Calculated properties

formula	space group	case	functional	remark	formation energy from the elements [eV per atom]	experimental value
SnMgCa	P6$_3$mc, No. 186	-	HSE06	doubtful: it includes the strain energy of another functional's geometry	-0.6	-
Lu$_2$Sn$_2$O$_7$ (lutetium stannate)	C2/m, No. 12	-	SCAN+rVV10	-	-2.7	-
Ba$_6$S$_5$Te	C2/m, No. 12	-	r²SCAN+rVV10	-	-2.4	-
CoSnSi	P21/m	-	MACE-MPA-0 (machine-learned potential)	-	-0.2	-
Sn$_2$TeS$_6$	P$\bar{3}$1m, No. 162	-	r²SCAN+D3(BJ)	-	-0.4	-
Y$_2$LaNC$_2$	P$\bar{3}$m1, No. 164	-	MACE-MPA-0 (machine-learned potential)	-	-0.4	-
NbIrSi	F-43m	-	LDA	-	-0.7	-
KAcSeTe	R3m	-	r²SCAN+D3(BJ)	doubtful: it includes the strain energy of another functional's geometry	-1.9	-
ordered Hg$_{0.25}$Zn$_{0.75}$Se$_{0.75}$Te$_{0.25}$	P3m1, No. 156	-	LDA	-	-0.5	-
Zn$_2$Mg$_6$N	Fm$\bar{3}$m, No. 225	-	PBEsol	-	-0.2	-
fluorite-type barium difluoride	-	initial structure: fluorite	optB88-vdW	-	-4.3	formation enthalpy = -1207.1 kJ/mol (298 K)
ordered ZnSnSe$_{1.5}$Te$_{0.5}$	Cm, No. 8	-	MACE-MPA-0 (machine-learned potential)	-	-0.4	-
ordered AlAs$_{0.2}$Sb$_{0.8}$	R3m, No. 160	-	mBEEF	doubtful: it includes the strain energy of another functional's geometry	-0.3	-
CuNi$_2$Ru	P$\bar{6}$m2, No. 187	-	r2SCAN	-	0.1	-
MgTiF$_6$ (magnesium fluorotitanate)	Fm$\bar{3}$m, No. 225	-	r²SCAN+D3(BJ)	-	-3.8	-
Sb2SeSTe	#9	-	PBEsol	-	-0.1	-
BaSe$_3$ (barium triselenide)	Pc, No. 7	-	r2SCAN	doubtful: it relaxed to a cell whose proportions differ from the given one's by over 8%	-1.2	-
RuIrNi2Al4	Pmm2	-	HSE06	doubtful: it includes the strain energy of another functional's geometry	-0.9	-
Ag2Sb2O7	C2/m	-	r2SCAN	-	-0.8	-
PbThK$_2$SeS$_3$	Pm, No. 6	-	HSE06	-	-1.5	-
SnGa$_4$Sb$_2$Te	I$\bar{4}$2m, No. 121	-	HSE06	-	-0.2	-
Ga2Se2Te	Immm	-	r²SCAN+SOC	-	-0.3	-
BaPAs	P21/m	-	HSE06	-	-0.8	-
InGa2AlN2As2	Pm	-	RPA@r²SCAN	-	-0.2	-
PbSn$_2$Ca$_3$S$_6$	C2/m, No. 12	-	optB86b-vdW	doubtful: it includes the strain energy of another functional's geometry	-1.5	-
AlGaNAs	Cc, No. 9	-	TM	-	-0.5	-
SnCu$_2$	Fm$\bar{3}$m, No. 225	-	SCAN	-	0.2	-
ordered TiMnAl$_{0.5}$Ga$_{1.5}$	I4mm, No. 107	-	r2SCAN	doubtful	-0.4	-
Pt$_5$PdTa$_4$	Amm2, No. 38	-	r2SCAN	-	-0.6	-
BeAg2TiS4	I-42m	-	LDA	-	-0.8	-
AlVCl6	R-3	-	AM05	doubtful: it includes the strain energy of another functional's geometry	-1.2	-
BiHgOTe	C2, No. 5	-	AM05	doubtful: it includes the strain energy of another functional's geometry	-0.5	-